At the DFT (PBEsol) level, C on the S site (4-fold site) in Mo3S4 (#148) (1/16 substitution) shows a substitution energy of 3.3 eV.
According to hybrid DFT (HSE06), the (11-20) surface of MgAcReO6 (P312) (7.9 Å film) has an electron affinity of 5.1 eV.
At the DFT (r2SCAN) level, Sr3MgPd3 (#63) shows a formation energy of -0.6 eV/atom.
At the DFT (PBEsol) level, the CsICl6 (11-20) surface (#166) (slab thickness = 20.0 Å) shows an ionization potential of 7.2 eV.
According to DFT (r2SCAN), Mn3Re3Cd2Ge4 (#65) has a density of 9.696 g/cm³, a mean distance to the nearest neighbour of 2.582 Å, a lattice constant a of 5.472 Å, a lattice constant b of 9.678 Å, a lattice constant c of 8.012 Å and a mean distance from Mn to its 10 nearest neighbours of 2.684 Å.
At the mBEEF level, the (110) surface of Nb2CrRu (P4/mmm) (8.7 Å film) (remark: doubtful: the cells may be in different spin or electronic states, so their differences needn't come from the stated change) shows a work function of 4.5 eV.
At the DFT (r2SCAN) level, the (110) surface of MoRu2Al (P4/mmm) (4.2 Å film) shows a calculated band gap of 0.0 eV.
According to rVV10, a nanosheet of ordered SnS1.5Te0.5 (#12) (1-layer) has a formation energy of -0.3 eV/atom.
According to rev-vdW-DF2, a nanosheet of SnHgSe2 (#160) (1-layer) has an electron effective mass of 0.13 m_e.
At the MACE-MPA-0 (machine-learned potential) level, V4W5 (C2/m) (remark: without LO-TO splitting) shows a highest zone-center phonon of 277 cm-1.
According to hybrid DFT (HSE06), a neutral Pd-site vacancy (next to 4 Mg and 8 Pd) in MgNbPd6 (#123) (32-atom host supercell) has a density of states within about 0.4 eV of the Fermi level of 0.218 states/eV per atom.
According to DFT (PBEsol), BaCa4TeSe4 (#12) (remark: doubtful) has an electron effective mass of 0.38 m_e.
At the r2SCAN+rVV10 level, GeSb4Se4 (#164) shows a formation energy of -0.2 eV/atom.
According to TASK, a neutral Au-site vacancy (site 3 of 3) in Ba2MgAu4Zn3 (#115) (30-atom host supercell) has a density of states within about 0.4 eV of the Fermi level of 0.430 states/eV per atom.
At the hybrid DFT (HSE06) level, Cs3RbPd2H4 (#38) shows a bulk modulus of 13 GPa.
At the evGW@r2SCAN level, S on the Se site in CsCuZnSe2 (#67) (12.5% S doping) (remark: doubtful: the step to a band edge, which was taken from another method's bands, may not hold here) shows a calculated widest gap near the Fermi level of 3.480 eV and a calculated gap between filled and empty levels of 3.480 eV.
According to hybrid DFT (HSE06), the SrRuSn3 (100) surface (#107) (slab thickness = 9.6 Å) has a calculated band gap of 0.0 eV.
According to DFT (r2SCAN), a neutral Nb antisite on the Mo site (next to 6 As, 3 Mo and 2 Nb) in NbMo3As6 (#8) (30-atom host supercell) has a mean outward shift of the defect site's first shell of neighbours of 0.024 Å and a largest shift of a host atom of 0.041 Å.
At the DFT (PBEsol) level, Cd substituting for Ca in Ca3TlN (Pm-3m) (1 in 24) (remark: doubtful) shows a substitution energy of 1.3 eV.
According to DFT (LDA), Ti2Co2NiSi4 (#164) (remark: doubtful: it includes the strain energy of another functional's geometry) has a formation energy of -0.6 eV/atom.
According to r2SCAN+rVV10, Mn on the Cr site in CrPt6In (#123) (1/4 substitution) has a density of states within about 0.4 eV of the Fermi level of 0.825 states/eV per atom, a spin polarisation near the Fermi level of 32.18 %, a net spin moment of the cell of 13.39 μB and a largest spin moment on one atom of 4.176 μB.
According to DFT (PBEsol), the Mn4GaC2As (11-20) surface (#187) (slab thickness = 5.8 Å) has a density of states within about 0.2 eV of the Fermi level of 0.697 states/eV per atom, a spin polarisation near the Fermi level of -30.43 % and a largest spin moment on one atom of 2.114 μB.
At the DD-r2SCANH level, Cu on the Mg site in MgIn2O4 (#74) (1/4 substitution) (remark: doubtful: the result may owe much to the strain of another method's geometry) shows a calculated widest gap near the Fermi level of 2.834 eV and a calculated gap between filled and empty levels of 2.834 eV.
At the DFT (PBEsol) level, BaVF6 (#148) shows a formation energy of -3.3 eV/atom.